First-principles data

At the r2SCAN+rVV10 level, Y₄CoGa₃W₄O₂₄(31̄0) surface (No. 1) (without spin polarization) shows a surface energy of 1.26 J/m2. At the r2SCAN level, the (101̄0) surface plane of Ba₃HfTa₂S₉ (barium hafnium tantalum sulfide) (No. 194) shows a surface energy of 0.52 J/m2. At the PBEsol level, the (113) surface plane of Cu₂In₃Sn intermetallic (No. 42) shows a surface energy of 0.71 J/m2. According to r2SCAN+rVV10, the (123̄1) surface plane of LiGaGe₆ (lithium gallium germanide) (No. 169) (remark: may be polar) has a surface energy of 0.96 J/m2.